Computed values

## TcNiSi2 in P4/mmm
r²SCAN results
V/N: 12.0 Å³ per atom

## VTi3Li2N6 in Pm, no. 6
r²SCAN results
calculated min. direct gap: 0.52 eV

## Be6SiC4 in P-4m2, no. 115
r²SCAN results
bulk modulus K: 210 GPa

## LiNbO3-type manganese metastannate
r²SCAN results
bulk modulus K: 183 GPa
experimental value: MnSnO3 (perovskite, Pnma): bulk modulus 196 GPa (powder, isothermal, high-pressure phase, extrapolated to zero pressure, K' assumed 4, diamond anvil cell XRD)

## Fe2SrO5 in Cmmm, no. 65
r2SCAN+U results
site magnetic moment (max.): 3.49 μ_B
saturation magnetisation μ_0M_s: 1.10 T
absolute DOS spin polarization at E_F: 12 %
ferromagnetic stabilization energy relative to the lowest competing magnetic order: 7 meV per magnetic atom

## Ga2RhFe in Fm-3m, no. 225, double counting: fixed, bands: r2scan, kelvin: 600
r2SCAN+DMFT at 600 K with a fixed double counting results
percentage of magnetic-ion-derived states at the poorer edge of the DMFT gap E_g, reported as 0 if E_g is zero or set by a wide band: 0.00 %

## RuO7N2 in C2/m, no. 12
r2SCAN+rVV10 results
total magnetic moment per atom: 0.00 μB per atom

## Fe4MnN5 in I4/m, no. 87
r²SCAN results
V/N: 9.1 Å³ per atom

## Na2KP in Fm-3m, no. 225
LAK results
V/N: 22.4 Å³ per atom

## VNbTe5 in Cmcm, no. 63, spin-paired calculation
r2SCAN+rVV10 results
ρ: 6.79 g/cm^3
atomisation energy per atom: 3.76 eV per atom
total density of states (TDOS) at E_F: 0.996 per eV per atom

## Fe21W2B6 in Fm-3m, no. 225
r²SCAN results
formation enthalpy: -0.11 eV per atom

## MoFeO3 in R3c, no. 161
r2SCAN+U results
ρ: 5.96 g/cm^3

## Nb3Ti2C in C2/m, no. 12
r²SCAN results
V/N: 15.6 Å³ per atom

## HfMn2Se4 in Pbam, no. 55
r2SCAN+rVV10 results
ρ: 6.56 g/cm^3
energy relative to the most stable decomposition products: 30 meV/atom
atomisation energy per atom: 4.65 eV per atom

## ZnNi2As2 in P3m1, no. 156
the learned potential PET-OMATPES, at its own relaxed structure and not DFT's results
volume after relaxation with a machine learning potential: 14.34 Å³ per atom
MLFF-predicted E_form after MLFF relaxation: -0.120 eV per atom
formation energy with respect to competing phases, with relaxations and energies from the same ML interatomic potential: 166 meV/atom

## Cr2Se2S in P-1, no. 2, (111) slab
r2SCAN+rVV10 results
surface energy: 0.89 J m-2

## ordered Cs0.5Rb0.5PaTe3 in Fm-3m, no. 225
r2SCAN+rVV10 results
V/N: 41.2 Å³ per atom

## MnMo4W3 in Im-3m, no. 229
PBEsol+DMFT at 600 K with a fixed double counting results
percentage of magnetic-ion-derived states at the poorer edge of the DMFT gap E_g, reported as 0 if E_g is zero or set by a wide band: 0.00 %

## Cr3FeO8 in Cmmm, no. 65, (111) slab
r²SCAN results
surface energy: 0.94 J m-2

## SnZn3Se5 in P3m1, no. 156
r2SCAN+rVV10 results
V/N: 23.7 Å³ per atom

## TiCoO4 in I4_1md, no. 109
r2SCAN+U results
shear elastic modulus: 108 GPa
Young's modulus E: 281 GPa

## Ga2SiO3 in P1
r²SCAN results
ρ: 4.08 g/cm^3
energy relative to the most stable decomposition products: 61 meV/atom
atomisation energy per atom: 5.18 eV per atom
total density of states (TDOS) at E_F: 0.05 per eV per atom

## SnCoNiS4 in P1, no. 1
r2SCAN+rVV10 results
V/N: 17.4 Å³ per atom

## C3N in C2/m, no. 12
r2SCAN+rVV10 results
calculated E_g: 0.00 eV

## Ni2NbHf in P4/mmm, no. 123
r²SCAN results
site magnetic moment (max.): 0.62 μ_B
saturation magnetisation μ_0M_s: 0.00 T
absolute DOS spin polarization at E_F: 0.00 %
ferromagnetic stabilization energy relative to the lowest competing magnetic order: -8 meV per magnetic atom

## Bi2TaTi in Cm, no. 8
r2SCAN+rVV10 results
ρ: 12.01 g/cm^3
energy relative to the most stable decomposition products: 51 meV/atom
atomisation energy per atom: 4.69 eV per atom

## W2Tc2H3 in Pbam, (100) surface
r²SCAN results
vacuum work function: 4.76 eV

## Ru2OBr2Cl4 in C2/m, (20-1) surface
r2SCAN+rVV10 results
surface energy: 0.16 J m-2

## Nb2O3I4 in C2/c, no. 15, (40-1) slab
r2SCAN+D4 results
surface energy: 0.14 J m-2

## Hg3O2BF4I2 in P2_1/c, no. 14
r2SCAN+rVV10 results
bulk modulus K: 21 GPa

## TaAl2ZnS6 in I4_1md, no. 109
r2SCAN+rVV10 results
total magnetic moment per atom: 0.00 μB per atom

## Cu3SF in P2_12_12_1, no. 19
r2SCAN+rVV10 results
formation enthalpy: -0.62 eV per atom